First-principles data

Within r²SCAN+rVV10, MgWMo<sub>2</sub>Se<sub>6</sub> [P-1] (remark: the magnetic order is undecided) is found to have a largest atomic moment of 0.18 μB, a magnetisation of 0.01 T, a size of the spin polarisation at Fermi level of 63 % and a lead of parallel spins over the best other order of 0.0 meV per magnetic atom. Within r2SCAN, CaMn4C3 [P4/mmm] (remark: the magnetic order is undecided) is found to have a largest atomic moment of 1.92 μB, a magnetisation of 1.03 T, a size of the spin polarisation at Fermi level of 12 % and a lead of parallel spins over the best other order of 2 meV per magnetic atom. CsTiF<sub>3</sub> [P-6m2] was studied in r2SCAN, where its largest atomic moment equals 0.66 μB, its magnetisation equals 0.00 T and its lead of parallel spins over the best other order equals -3 meV per magnetic atom. trilayer nickelate La<sub>4</sub>Ni<sub>3</sub>O<sub>8</sub> was studied in r²SCAN+U, where its largest atomic moment equals 1.39 μB, its magnetisation equals 0.00 T and its lead of parallel spins over the best other order equals -64 meV per magnetic atom. V<sub>3</sub>PdSb<sub>3</sub> [P6<sub>3</sub>/mmc] was studied in r²SCAN+rVV10, where its largest atomic moment equals 1.91 μB, its magnetisation equals 0.00 T, its size of the spin polarisation at Fermi level equals 0.00 % and its lead of parallel spins over the best other order equals -125 meV per magnetic atom. Within r²SCAN+rVV10, Li<sub>2</sub>CaPaF<sub>8</sub> [I-4] (remark: the magnetic order is undecided) is found to have a largest atomic moment of 0.82 μB, a magnetisation of 0.08 T and a lead of parallel spins over the best other order of 0.0 meV per magnetic atom. MnCu<sub>4</sub>C<sub>2</sub>S<sub>2</sub> [P1] was studied in r²SCAN+rVV10, where its largest atomic moment equals 4.09 μB, its magnetisation equals 0.01 T, its size of the spin polarisation at Fermi level equals 4 % and its lead of parallel spins over the best other order equals -100 meV per magnetic atom. Bi2FeO5 [Cmc21] was studied in r²SCAN+U+rVV10, where its largest atomic moment equals 3.14 μB, its magnetisation equals 0.00 T and its lead of parallel spins over the best other order equals -31 meV per magnetic atom. L12 NiPt<sub>3</sub> [Pm-3m] was studied in r2SCAN, where its largest atomic moment equals 1.08 μB, its magnetisation equals 0.00 T, its size of the spin polarisation at Fermi level equals 0.00 % and its lead of parallel spins over the best other order equals -24 meV per magnetic atom. Within r2SCAN, Fe<sub>4</sub>Ga<sub>2</sub>O<sub>9</sub> [P-3c1] is found to have a largest atomic moment of 3.76 μB, a magnetisation of 0.00 T and a lead of parallel spins over the best other order of -291 meV per magnetic atom. Within r²SCAN+rVV10, SrMoAs<sub>2</sub> [I-42d] is found to have a largest atomic moment of 1.47 μB, a magnetisation of 0.22 T, a size of the spin polarisation at Fermi level of 97 % and a lead of parallel spins over the best other order of 61 meV per magnetic atom. Within r2SCAN, Co2ZrGe [Fm-3m] is found to have a largest atomic moment of 1.21 μB, a magnetisation of 0.42 T, a size of the spin polarisation at Fermi level of 100 % and a lead of parallel spins over the best other order of 140 meV per magnetic atom. Within r2SCAN, CrGe<sub>3</sub> [P4<sub>2</sub>/mnm] is found to have a largest atomic moment of 0.79 μB, a magnetisation of 0.00 T, a size of the spin polarisation at Fermi level of 0.00 % and a lead of parallel spins over the best other order of -15 meV per magnetic atom. SrCuMn<sub>2</sub>O<sub>5</sub> [P2<sub>1</sub>2<sub>1</sub>2<sub>1</sub>] was studied in r²SCAN+U, where its largest atomic moment equals 3.21 μB, its magnetisation equals 0.00 T and its lead of parallel spins over the best other order equals -30 meV per magnetic atom. Within r²SCAN+U, Li<sub>4</sub>Mn<sub>8</sub>Fe<sub>3</sub>AlO<sub>16</sub> [Pmmm] (remark: the magnetic order is undecided) is found to have a largest atomic moment of 4.03 μB, a magnetisation of 0.11 T, a size of the spin polarisation at Fermi level of 1 % and a lead of parallel spins over the best other order of -46 meV per magnetic atom. Within r2SCAN, TiV<sub>2</sub>Ge [P4<sub>2</sub>/mmc] is found to have a largest atomic moment of 1.41 μB, a magnetisation of 0.00 T, a size of the spin polarisation at Fermi level of 0.00 % and a lead of parallel spins over the best other order of -35 meV per magnetic atom.